According to r2SCAN+SOC, a substitutional ruthenium impurity at the rhodium site in Ti₂Rh (I4/mmm) (1 in 9) has a near-Fermi-level density of states (DOS, window half-width ≈ 0.4 eV) of 0.594 states/eV per atom.
According to HISS, Ga₃AlN₂P₂ (R3m) has a near-Fermi-level density of states (DOS, window half-width ≈ 0.4 eV) of 0.025 states/eV per atom.
At the PBEsol level, Sc₃Pd₂In₃ (P6̄2m) shows a near-Fermi-level density of states (DOS, window half-width ≈ 0.4 eV) of 0.583 states/eV per atom.
According to HSE06, a neutral lanthanum vacancy (site 4 of 5) in MgLa₁₄Bi (P4/mmm) (32-atom cell) has a near-Fermi-level density of states (DOS, window half-width ≈ 0.4 eV) of 1.175 states/eV per atom.